crystal & theory & remark & log10 of the forward rate constant in s⁻¹ (200 °C, per site at unit coverages) & log10 of the forward rate constant in s⁻¹ (300 °C, per site at unit coverages) & log10 of the forward rate constant in s⁻¹ (400 °C, per site at unit coverages) & log10 of the backward rate constant in s⁻¹ (300 °C, per site at unit coverages) \\
\hline
elementary step CH$_3$NC(CH)O* + O* → CH$_3$NC(C)O* + OH* on Ru(10$\bar{1}$1) & harmonic transition-state theory on r²SCAN+rVV10//rev-vdW-DF2 & the same calculation in rev-vdW-DF2 missed its lab check on barriers & 0.1 & 2.3 & 3.9 & 2.2 \\